crystal; symmetry; functional; enthalpy of mixing ΔH_mix from the Pm-3m end members NaTaO3 and NaNbO3 [meV atom⁻¹]
Na2TaNbO6; P4/mmm; SevenNet-0 (machine-learned potential); 0.888